Computed values

Compound; Space group; Functional; Formation energy per atom [eV per atom]
Ag2CuO4; P21/c; DFT-HSE06; -0.01